{"compound": "zinc diselenide (ZnSe₂)", "space_group": "P3̄m1", "method": "PET-MAD-S 1.6 (machine-learned potential)", "remark": "doubtful: it includes the strain energy of another functional's geometry", "E − E_pyrite [meV/atom]": 304.2}
{"compound": "ruthenium(IV) sulfide (RuS₂)", "space_group": "P6₃/mmc", "method": "MACE-MPA-0 (machine-learned potential)", "remark": "doubtful: it includes the strain energy of another functional's geometry", "E − E_pyrite [meV/atom]": 355.1}
{"compound": "1T-PdSe2", "space_group": "P-3m1", "method": "PET-MAD-S 1.6 (machine-learned potential)", "remark": "doubtful: it includes the strain energy of another functional's geometry", "E − E_pyrite [meV/atom]": -20.76}